Calculated properties

Compound  Space group  Theory  Result
ScCoNiIn  F4̄3m  r²SCAN  unscreened plasma energy of free electrons 3.89 eV; lowest plasmon 13.59 eV; sunlight absorbed by an opaque piece 45 %; daylight through a 10 nm film 27 %; mean interband ε2 from 800 to 2500 nm 29
Sc₂ZrNiIr₂Al₃  Amm2  r²SCAN  unscreened plasma energy of free electrons 4.08 eV; least unscreened plasma energy over polarisations 2.48 eV; lowest plasmon 16.18 eV; sunlight absorbed by an opaque piece 40 %; daylight through a 10 nm film 20 %; width of hyperbolic range 0.00 eV
AgGa₂Sn  C2/c  r²SCAN  unscreened plasma energy of free electrons 7.09 eV; least unscreened plasma energy over polarisations 5.20 eV; lowest plasmon 12.63 eV; plasmonic quality −ε1/ε2 at 633 nm 1.3; sunlight absorbed by an opaque piece 17 %; daylight through a 10 nm film 15 %
PrPdP  P63/mmc  r²SCAN  unscreened plasma energy of free electrons 2.75 eV; least unscreened plasma energy over polarisations 1.62 eV; lowest plasmon 15.04 eV; sunlight absorbed by an opaque piece 56 %; daylight through a 10 nm film 32 %; width of hyperbolic range 0.23 eV
ordered Ba₀.₅Ca₀.₅Ag₅  Pmmm  r²SCAN  unscreened plasma energy of free electrons 5.30 eV; least unscreened plasma energy over polarisations 4.32 eV; lowest plasmon 3.35 eV; width of clear window above plasmon 0.00 eV; plasmonic quality −ε1/ε2 at 633 nm 1.8; sunlight absorbed by an opaque piece 23 %
MgZn₄Al₂  I4/mmm  r²SCAN  unscreened plasma energy of free electrons 7.80 eV; least unscreened plasma energy over polarisations 7.65 eV; lowest plasmon 13.53 eV; plasmonic quality −ε1/ε2 at 633 nm 1.2; sunlight absorbed by an opaque piece 17 %; daylight through a 10 nm film 10 %
KSrB₁₂  Fm3̄m  r²SCAN  unscreened plasma energy of free electrons 3.72 eV; lowest plasmon 1.64 eV; width of clear window above plasmon 1.01 eV; sunlight absorbed by an opaque piece 62 %; daylight through a 10 nm film 93 %; mean interband ε2 from 800 to 2500 nm 6.0
Sc₅WRu₆  Cmmm  r²SCAN  unscreened plasma energy of free electrons 5.43 eV; least unscreened plasma energy over polarisations 5.27 eV; lowest plasmon 11.70 eV; sunlight absorbed by an opaque piece 44 %; daylight through a 10 nm film 19 %; width of hyperbolic range 0.00 eV
BaNiGe  C2/m  r²SCAN  unscreened plasma energy of free electrons 2.63 eV; least unscreened plasma energy over polarisations 1.89 eV; lowest plasmon 10.61 eV; sunlight absorbed by an opaque piece 54 %; daylight through a 10 nm film 45 %; width of hyperbolic range 0.01 eV
Mg₆Ag₅Sn  Immm  r²SCAN  unscreened plasma energy of free electrons 6.17 eV; least unscreened plasma energy over polarisations 5.79 eV; lowest plasmon 9.72 eV; plasmonic quality −ε1/ε2 at 633 nm 1.1; sunlight absorbed by an opaque piece 21 %; daylight through a 10 nm film 19 %
Ca3Zn2Al7  R-3m  r²SCAN  unscreened plasma energy of free electrons 4.81 eV; least unscreened plasma energy over polarisations 4.11 eV; lowest plasmon 13.31 eV; plasmonic quality −ε1/ε2 at 633 nm 0.35; sunlight absorbed by an opaque piece 32 %; daylight through a 10 nm film 17 %
MgPd₃Au  C2/c  r²SCAN  unscreened plasma energy of free electrons 4.71 eV; least unscreened plasma energy over polarisations 3.75 eV; plasmonic quality −ε1/ε2 at 633 nm 0.38; sunlight absorbed by an opaque piece 37 %; daylight through a 10 nm film 26 %; width of hyperbolic range 0.00 eV
Sr₂ScPt₄Sn₃  P4̄m2  r²SCAN  unscreened plasma energy of free electrons 3.44 eV; least unscreened plasma energy over polarisations 2.19 eV; lowest plasmon 12.37 eV; plasmonic quality −ε1/ε2 at 633 nm 0.37; sunlight absorbed by an opaque piece 43 %; daylight through a 10 nm film 40 %
Ba₂MgGa₇  P4̄m2  r²SCAN  unscreened plasma energy of free electrons 3.65 eV; least unscreened plasma energy over polarisations 2.11 eV; lowest plasmon 11.96 eV; sunlight absorbed by an opaque piece 40 %; daylight through a 10 nm film 18 %; width of hyperbolic range 0.00 eV
Zr₄PtCu  P4/mmm  r²SCAN  unscreened plasma energy of free electrons 3.70 eV; least unscreened plasma energy over polarisations 2.85 eV; lowest plasmon 15.42 eV; plasmonic quality −ε1/ε2 at 633 nm 0.02; sunlight absorbed by an opaque piece 38 %; daylight through a 10 nm film 17 %
TiTaP  Pnma  r²SCAN  unscreened plasma energy of free electrons 3.13 eV; least unscreened plasma energy over polarisations 2.81 eV; lowest plasmon 21.00 eV; sunlight absorbed by an opaque piece 43 %; daylight through a 10 nm film 19 %; width of hyperbolic range 0.00 eV